Simulation summary

crystal; symmetry; system; theory; remark; surface formation energy [J/m²]
HfZrCSb; P-3m1; (11-20) face, 6.8 Å film; PBEsol; -; 1.93
Ta3Ga2N; P4132; (001) face, 5.2 Å film; r2SCAN+rVV10; -; 2.65
NbZnGa; P4/nmm; (001) face, 13.6 Å film; HSE06; doubtful: it includes the strain energy of another functional's geometry; 2.13
CaCuAs; P-62m; (10-10) surface, 17.5 Å film; MS1; doubtful: it includes the strain energy of another functional's geometry; 0.92